First-principles data

Task: estimate the transition-state theory on HSE06-D3(BJ)//r2SCAN+rVV10 result for the reaction Mo(CO)6 → Mo(CO)5* + CO at a full inhibitor layer of trimethoxy(phenyl)silane (bound by SiPh(OMe)3 + H* → SiC8H11O2* + CH4O; 2.1 per nm²) on amorphous SiO2 with 4.1 OH per nm² (1.45 nm² cell, gas at 10 Pa) (remark: not checked against measurements; from a constrained structure, not a true saddle; one patch of a glass that a learned potential made; the slab has a lower form; with estimated vibrations).
Answer: log10 of the net rate per site in s⁻¹ at 150 °C, for this reaction in the absence of competing ones -17.8, log10 of the net rate per site in s⁻¹ at 250 °C, for this reaction in the absence of competing ones -14.5 and log10 of the net rate per site in s⁻¹ at 350 °C, for this reaction in the absence of competing ones -12.2

Task: estimate the transition-state theory on HSE06-D3(BJ)//r2SCAN+rVV10 result for the reaction N-[C2H6ClSi]* + MoO2Cl2 → N-MoOCl2(O[C2H6ClSi])* at a full inhibitor layer of dichlorodimethylsilane (bound by SiMe2Cl2 + H* → SiC2H6Cl* + HCl; 2.6 per nm²) on NH2/NH-terminated amorphous Si3N4 (4.3 NH2/nm², 4.3 NH/nm²) (at a gas pressure of 10 Pa, in a 1.16 nm² simulation cell) (remark: not checked against measurements; an unconfirmed saddle; its edge-sharing tetrahedra may be unusually reactive; one patch of a glass that a learned potential made; the slab has a lower form; with estimated vibrations).
Answer: log10 of the net rate per site in s⁻¹ at 250 °C, for this reaction in the absence of competing ones -16.7, log10 of the net rate per site in s⁻¹ at 400 °C, for this reaction in the absence of competing ones -13.4 and log10 of the net rate per site in s⁻¹ at 550 °C, for this reaction in the absence of competing ones -11.3

Q: What does transition-state theory on optB88-vdW//r2SCAN+rVV10 give for the reaction [C6H4N3]* + MoO2Cl2 → Cl* + [C6H4N3]MoO2Cl at a full inhibitor layer of benzotriazole (bound by benzotriazole + OH* → C6H4N3* + H2O; 3.6 per nm²), less one molecule per cell, on a-Al2O3 with an OH site density of 7.2 sites/nm² (at a gas pressure of 10 Pa, in a 1.11 nm² simulation cell) (remark: not checked against measurements; from a constrained structure, not a true saddle; one patch of a glass that a learned potential made; the slab has a lower form; with estimated vibrations)?
A: The log10 of the net rate per site in s⁻¹ at 250 °C, for this reaction in the absence of competing ones is -6.0, the log10 of the net rate per site in s⁻¹ at 400 °C, for this reaction in the absence of competing ones is -4.9 and the log10 of the net rate per site in s⁻¹ at 550 °C, for this reaction in the absence of competing ones is -4.2.

Q: What does transition-state theory on optB88-vdW//r2SCAN+rVV10 give for the reaction Al(iBu)3 → C12H26Al* + H* (by C-H scission; Al(iBu)3 = triisobutylaluminium) on bare W(110) slab (at a gas pressure of 10 Pa, in a 1.48 nm² simulation cell) (remark: r2SCAN+rVV10 missed its lab check on sticking probabilities; with estimated vibrations)?
A: The log10 of the net rate per site in s⁻¹ at 150 °C, for this reaction in the absence of competing ones is 4.3, the log10 of the net rate per site in s⁻¹ at 250 °C, for this reaction in the absence of competing ones is 4.2, the log10 of the net rate per site in s⁻¹ at 350 °C, for this reaction in the absence of competing ones is 4.2 and the log10 of the net rate per site in s⁻¹ at 450 °C, for this reaction in the absence of competing ones is 4.1.

Q: What does transition-state theory on rev-vdW-DF2//r2SCAN+rVV10 give for the reaction [C4H9S]* + Hf(NMe2)4 → NMe2* + [C4H9S]Hf(NMe2)3 (Hf(NMe2)4 = tetrakis(dimethylamido)hafnium) at a full inhibitor layer of butanethiol (bound by BuSH → C4H9S* + ½ H2; 5.7 per nm²) on bare Ru(0001) slab (at a gas pressure of 10 Pa, in a 1.57 nm² simulation cell) (remark: not checked against measurements; a surface atom is drawn up, over an unknown barrier; an inhibitor lifts off the surface, over an unknown barrier; from a constrained structure, not a true saddle; the final products' energy is unknown; with estimated vibrations)?
A: The log10 of the net rate per site in s⁻¹ at 150 °C, for this reaction in the absence of competing ones is -66.6, the log10 of the net rate per site in s⁻¹ at 250 °C, for this reaction in the absence of competing ones is -55.1 and the log10 of the net rate per site in s⁻¹ at 350 °C, for this reaction in the absence of competing ones is -47.3.

Task: estimate the transition-state theory on optB88-vdW//r2SCAN+rVV10 result for the reaction Ru(tmm)(CO)3 → Ru(tmm)(CO)2* + CO* (Ru(tmm)(CO)3 = tricarbonyl(trimethylenemethane)ruthenium) at a full inhibitor layer of thiophene (bound by thiophene → C4H3S* + ½ H2; 3.9 per nm²) on bare TiN(100) (1.78 nm² cell, gas at 10 Pa) (remark: not checked against measurements; from a constrained structure, not a true saddle; its electronic state is in doubt; other bonds change too; the product can fall back, so it assumes a further step that takes 1 s; the top may be a constrained point on the way into the layer; with estimated vibrations).
Answer: log10 of the net rate per site in s⁻¹ at 150 °C, for this reaction in the absence of competing ones -21.5, log10 of the net rate per site in s⁻¹ at 250 °C, for this reaction in the absence of competing ones -20.0 and log10 of the net rate per site in s⁻¹ at 350 °C, for this reaction in the absence of competing ones -19.0